With r2SCAN+D4, we obtain for BiSbF8 in No. 11 a net spin moment of 0.00 μB/atom.
Calculations on Sr2Co2GaC in No. 71 with r2SCAN yield a net spin moment of 0.00 μB/atom.